Formula	Symmetry	Case	Method	Remark	Result
GaCu2Ag	P4/mmm	-	DFT (PBEsol)	-	theoretical energy gap 0.00 eV
AgCuAl2Te4	I-4	-	mBEEF	-	formation energy -0.46 eV per atom
MgNb2S4	Imm2	at 4 GPa	B3PW91	-	theoretical energy gap 1.10 eV
LaYO3	R3	-	DFT (PBEsol)	doubtful: a label or description may not fit the structure that was computed	theoretical energy gap 3.94 eV
Al5P2As3	Imm2	-	r2SCAN meta-GGA	-	directional harmonic mean hole mass ⟨1/mh*⟩⁻¹ 0.408 m₀
TaCu3	P-6m2	-	EAM (force field)	-	C11 128.3 GPa; C12 142.0 GPa; C13 63.62 GPa; C33 219.5 GPa; C44 24.25 GPa
HgAlInSe2Te2	C2	-	SCAN	-	theoretical direct band gap 1.116 eV
Co3CuAl2	P3m1	at 6 GPa	r2SCAN meta-GGA	doubtful	volume 11.7 Å³/atom